DFT results

- GaPO4(01−12)–CuZn(110) interface: r2SCAN+rVV10 (remark: this method failed a lab check: a work of adhesion's change between two substrates) work of interfacial separation per unit area 0.64 J m⁻², W_adh (upper limit 2 × metal surface energy) 0.64 J m⁻², equilibrium contact angle 127 deg
- cubic YZn(110)/pyrochlore La2Zr2O7(110) stack: r2SCAN+rVV10 (remark: this method failed a lab check: work of separation) interface separation energy 1.02 J m⁻²
- fluorite-type PtIn2(110)/half-Heusler YPtSb(110) stack: r2SCAN+rVV10 (remark: this method failed a lab check: work of separation) interface separation energy 2.30 J m⁻²
- Y-ended YB2(11−21)–V(110) interface: r2SCAN+rVV10 (remark: this method failed its lab check) work of interfacial separation per unit area 2.86 J m⁻², W_adh (upper limit 2 × metal surface energy) 2.86 J m⁻², equilibrium contact angle 91 deg
- tetragonal Mo5Si3(100)/cubic NbN(100) stack: r2SCAN+rVV10 interface separation energy 2.97 J m⁻², shortest film–substrate distance 2.15 Å, Φ(Mo5Si3) − Φ(NbN) 1.15 eV
- rutile-type TiO2(101)–CuZn(110) interface: r2SCAN+rVV10 (remark: this method failed a lab check: a work of adhesion's change between two substrates) work of interfacial separation per unit area 0.94 J m⁻², W_adh (upper limit 2 × metal surface energy) 0.94 J m⁻², equilibrium contact angle 115 deg
- hexagonal CdSe(10-10)/tetragonal Ba2ZrO4(001) stack: r2SCAN+rVV10 interface separation energy 0.68 J m⁻², shortest film–substrate distance 2.19 Å, potential step due to the interface dipole 2.63 eV
- trigonal Si3N4(10-10)/loellingite FeAs2(010) stack: r2SCAN+rVV10 interface separation energy 1.28 J m⁻², shortest film–substrate distance 1.94 Å, potential step due to the interface dipole -0.57 eV
- tetragonal TiSb2(110)/cubic Pd3Sn(111) stack: r2SCAN+rVV10 interface separation energy 2.45 J m⁻², shortest film–substrate distance 2.58 Å, Φ(TiSb2) − Φ(Pd3Sn) -0.12 eV
- tetragonal AgInS2(101)/tetragonal Sr4As2O(110) stack: r2SCAN+rVV10 interface separation energy 1.18 J m⁻², shortest film–substrate distance 2.58 Å, potential step due to the interface dipole 2.94 eV
- orthorhombic InPO4(011)/cubic LiBr(100) stack: r2SCAN+rVV10 interface separation energy 0.69 J m⁻², shortest film–substrate distance 1.83 Å, potential step due to the interface dipole 0.51 eV
- orthorhombic VB(010)/rhombohedral Y6WO12(11-20) stack: r2SCAN+rVV10 (remark: this method failed a lab check: work of separation) interface separation energy 1.68 J m⁻²
- I41/amd GdVO4(110) on 4H SiC(10-10): r2SCAN+rVV10 interface separation energy 1.88 J m⁻², shortest film–substrate distance 1.64 Å, potential step due to the interface dipole -0.44 eV
- chalcopyrite ZnSnSb2(110)/chalcopyrite CuAlTe2(110) stack, coincidence cell 3: r2SCAN+rVV10 interface separation work (W_sep) 0.61 J m⁻², shortest cross-interface distance d_min 2.40 Å, interface dipole barrier -0.08 eV
- antiperovskite Ti3AlC(100)/α-Pt2Si(100) stack: r2SCAN+rVV10 interface separation energy 3.43 J m⁻², shortest film–substrate distance 2.42 Å, Φ(Ti3AlC) − Φ(Pt2Si) -1.61 eV
- PbFCl-type NdSF(001)/tetragonal HgCdTe2(001) [zincblende (100)] stack: r2SCAN+rVV10 interface separation energy 0.30 J m⁻², shortest film–substrate distance 2.91 Å, potential step due to the interface dipole 0.10 eV